Simulation summary

At the SevenNet-l3i5 (machine-learned potential) level, SnSiO4 (C2221) shows an average volume per atom of 18 Å3/atom.
At the MACE-MPA-0 (machine-learned potential) level, Si2AsP3O14 (P1) shows an average volume per atom of 10 Å3/atom.
According to GGA-PBEsol, ordered Mg$_{0.5}$Hg$_{0.5}$S (#115) has an average volume per atom of 24 Å3/atom.